PET-OMAD-S (machine-learned potential) predicts that Sc2PAs in R-3m has an atomic volume of 19.0 Å^3/atom.
DFT (PBEsol) gives Ti2RuZn in P4/mmm, No. 123 (+1% uniaxial strain parallel to [001]) an atomic volume of 14.6 Å^3/atom.